DFT results

Q: What does HSE06 on r2SCAN geometries give for an O atom (bonded to 2 In, 1 Ga and 1 Zn; 2.59 Å from the defect) at an O vacancy holding two H (charge +2; as one H on metal and a hydroxyl; the missing O was bonded to 2 In and 2 Zn; nearest metals In at 2.0 Å, In at 2.2 Å, Zn at 2.2 Å, Zn at 2.3 Å and Ga at 3.4 Å) in low-density non-crystalline InGaZnO4 (mass density 5.24 g/cm³) (remark: such values missed their lab check; a learned potential made the glass)?
A: The ¹⁷O QCC (C_Q) is 2.49 MHz.